We ran r2SCAN on BaCdAsF [P4/nmm] and found that its mean atomic volume is 23 A^3/atom. We ran r2SCAN+rVV10 on the (001) surface of Li2ZrO3 [C2/c] and found that its surface formation energy is 0.9 J m-2. We ran r2SCAN+U on VMnO$_4$ [Imma, orthorhombic] and found that its ΔH$_f$ is -2.2 eV/atom. When RhPrI [P-3m1, trigonal] is calculated with HSE06 (remark: 4f levels left out), the calculated band gap E$_g$ is 0.0 eV.